{"formula": "Ga3InAs2SbP", "sg": "Pm", "case": "(2,2) superlattice", "xc": "PBEsol", "avg. distance from Sb to its 4 NNs [Å]": 2.631, "avg. distance from P to its 4 NNs [Å]": 2.471}